First-principles data

Hg2BiSbAs2 (space group Pc), (2,2) superlattice; DFT-PBEsol; mean distance from Sb to its 3 nearest neighbours 2.715 Å; mean distance from Bi to its 3 nearest neighbours 2.823 Å